First-principles data

With GGA-PBEsol, we obtain for SnHgSe2 [P-4m2] a ρ_calc of 6.049 g/cm^3, a mean nearest-neighbor separation of 2.726 Å, a length of lattice vector a of 4.471 Å, a c-axis length of 6.554 Å and a ⟨d_NN⟩ (Sn site, 4-fold coordination) of 2.872 Å.
With GGA-PBEsol, we obtain for Ti2V2Mn2FeCo [P4mm] (-2% uniaxial strain along [001]) a length of lattice vector a of 4.092 Å, a c-axis length of 5.652 Å, a ρ_calc of 7.409 g/cm^3, a mean nearest-neighbor separation of 2.464 Å, a smallest first-neighbour distance of cobalt of 2.488 Å and a maximum first-shell Co–neighbour separation r_max of 2.918 Å.
With r²SCAN, we obtain for Ga3AlIn2N6 [P31m] (uniaxial [1-100] strain of -1.5%) an average lateral strain of 0.393 %.
Calculations on FeCoSi [P-3m1] (-1.2% biaxial strain parallel to (0001)) with GGA-PBE yield a near-Fermi-level density of states (DOS, window half-width ≈ 0.2 eV) of 0.587 states/eV per atom, a spin polarisation near the Fermi level of -8.86 %, a maximum site-projected spin moment of 2.672 μ_B and an average in-plane normal stress (+ tensile, − compressive) of -5.683 GPa.